DFT results

- H-terminated Ge(111) (one H per surface Ge atom), etch step (*Ge)SiBr3 + HF(g) + H2O(g) → *GeH + H2O(g) + SiBr3F(g) (HF breaking the last Si-Ge back bond, with H2O as the proton's relay), cell area 1.25 nm²: HSE06-D3(BJ)//r2SCAN+rVV10 (remark: r2SCAN+rVV10 missed its lab check on barriers; a higher saddle may lie on the way; the saddle covers only a later part of the step) activation barrier relative to the adsorbed reactants 1.94 eV, E$_{TS}$ (relative to separated reactants) 1.17 eV
- H-terminated Si(111) (one H per surface Si atom), etch step (*Si)2SiI2 + HI(g) → (*Si)SiI3 + *SiH (HI breaking the Si-Si back bond; once the site has reacted with 1 HI), cell area 1.15 nm²: RPBE//r2SCAN+rVV10 (remark: r2SCAN+rVV10 missed its lab check on barriers; a higher saddle may lie on the way; other bonds change too) activation barrier relative to the adsorbed reactants 2.00 eV, E$_{TS}$ (relative to separated reactants) 2.05 eV, backward barrier from a reaction intermediate 1.04 eV, overall E$_a$ (max. rise from any state to a later state) 2.05 eV
- α-cristobalite SiO2(101) with 4.9 single silanols per nm², reaction O-Si(SiCl3)Cl2* + glycol → O-Si(SiCl3)Cl(OCH2CH2OH)* + HCl (co-reactant's ligand exchange; following O-H* + Si2Cl6 → O-Si(SiCl3)Cl2* + HCl; the grafted Si is bonded to one O of the surface; SiCl3 = trichlorosilyl), 1.63 nm² cell: HSE06-D3(BJ)//r2SCAN+rVV10 (remark: r2SCAN+rVV10 missed its lab check on barriers; a higher saddle may lie on the way) energy barrier relative to the adsorbed reactants 0.68 eV, energy of the transition state with respect to the infinitely separated reactants -0.31 eV, ΔE‡_rev (adsorbed products → TS) 0.51 eV, overall energy barrier including desorption (largest rise from any state to a subsequent one) 0.71 eV
- clean Si$_{0.5}$Ge$_{0.5}$(100)-p(2×2) with buckled dimers, etch step CH3Cl(g) → CH3 (on 1 Ge) + Cl (on 1 Si) (CH3Cl breaking its C-Cl bond), cell area 1.22 nm²: RPBE//r2SCAN+rVV10 (remark: not checked against measurements; one random arrangement of the alloy) activation barrier relative to the adsorbed reactants 0.25 eV, E$_{TS}$ (relative to separated reactants) 0.36 eV, backward barrier 2.33 eV, overall E$_a$ (max. rise from any state to a later state) 0.36 eV